DFT results

SrCrMn2F8 (010) in Cmmm, t_film = 11.1 Å
functional: HSE06
remark: not the ground state
ionization energy: 5.6 eV